{"compound": "Zn2Cr3GaSe8", "space_group": "R-3m", "system": "neutral Se vacancy (next to 2 Cr, 1 Ga and 1 Zn), 28-atom cell, from the pure elements", "method": "HSE", "remark": "not the ground state; doubtful: it includes the strain energy of another functional's geometry", "defect formation enthalpy ΔHf [eV]": 2.67}
{"compound": "Rh4Co", "space_group": "#12", "method": "r²SCAN-L", "electronic density of states near the Fermi level (within about 0.2 eV) [states/eV per atom]": 1.300, "electron spin polarization in an energy window around EF [%]": -5.44, "largest on-site spin moment [μB]": 1.758}
{"compound": "ordered LiBa0.5Ca0.5P", "space_group": "#164", "system": "Sr atom occupying a Ba lattice site, 1-in-4 replacement", "method": "GGA-PBEsol", "ΔE_sub [eV]": -0.03}
{"compound": "CrPd14Te", "space_group": "#123", "system": "neutral antisite Cr on the Pd sublattice (site 2 of 5), 32-atom supercell, elemental reference states", "method": "PET-OMat-S (machine-learned potential)", "defect formation enthalpy ΔHf [eV]": -0.03}
{"compound": "MgZr2In", "space_group": "#123", "system": "Zn atom occupying a Mg lattice site, 1-in-8 replacement", "method": "HSE", "electronic density of states near the Fermi level (within about 0.4 eV) [states/eV per atom]": 0.663}
{"compound": "ordered Ga0.25Al0.75As0.75Sb0.25", "space_group": "#25", "system": "neutral antisite As on the Ga sublattice, 32-atom simulation cell", "method": "HSE12s", "calculated widest DOS gap near the Fermi level EF [eV]": 0.423, "calculated E_gap (HOMO-LUMO) [eV]": 0.423}
{"compound": "ordered Hf0.5Ti0.5VSe4", "space_group": "#12", "system": "free-standing 2D crystal, 1 layer thick", "method": "rVV10", "WF [eV]": 5.51}
{"compound": "Na2H4AlO4Cl", "space_group": "P4/nmm", "system": "neutral Cl interstitial, 48-atom cell", "method": "TM", "calculated widest DOS gap near the Fermi level EF [eV]": 2.702, "calculated E_gap (HOMO-LUMO) [eV]": 1.006}
{"compound": "ScHfIr2", "space_group": "#123", "method": "optB88-vdW", "electronic density of states near the Fermi level (within about 0.2 eV) [states/eV per atom]": 0.494, "avg. Fermi velocity vF [10⁵ m/s]": 4.945}
{"compound": "Rb2MnSe2", "space_group": "#72", "system": "Co atom occupying a Mn lattice site, 1-in-6 replacement", "method": "HSE", "remark": "not the ground state", "calculated widest DOS gap near the Fermi level EF [eV]": 2.600, "calculated E_gap (HOMO-LUMO) [eV]": 2.600, "total spin magnetic moment of the cell [μB]": 28, "largest on-site spin moment [μB]": 4.524}
{"compound": "SrSiO3", "space_group": "#221", "system": "Au atom occupying a Si lattice site, 1-in-8 replacement", "method": "BLYP+D3(BJ)", "total spin magnetic moment of the cell [μB]": 1, "largest on-site spin moment [μB]": 0.481}
{"compound": "SrNiSiN(100) surface", "space_group": "#129", "system": "7.5 Å thick layer", "method": "GGA-PBEsol", "surface energy γ [J m⁻²]": 1.35}